First-principles data

compound	symmetry	theory	mixing energy relative to LiLuPtGe and LiYPtGe in the F-43m structure [meV per atom]
cubic Ge4Li4LuPt4Y3	P-43m	DFT-HSE06	0.057